{"compound": "a-SiO₂ with a surface OH coverage of 4.1 per nm²", "system": "reaction O-[C4H12NSi]* + AlMe2(OiPr) → O-AlMe(OiPr)* + [C4H12NSi]Me (AlMe2(OiPr) = isopropoxodimethylaluminium) at a full inhibitor layer of bis(dimethylamino)dimethylsilane (bound by SiMe2(NMe2)2 + H* → SiC4H12N* + C2H7N; 2.1 per nm²), less one molecule per cell,, cell footprint 1.45 nm², gas pressure set to 10 Pa", "method": "transition-state theory on HSE06-D3(BJ)//r²SCAN+rVV10", "remark": "not checked against measurements; one patch of a glass that a learned potential made; the reference layer relaxed to a lower form; the slab has a lower form; with estimated vibrations", "lg(k/s⁻¹) for the reaction starting from the adsorbed state, 250 °C": -9.4}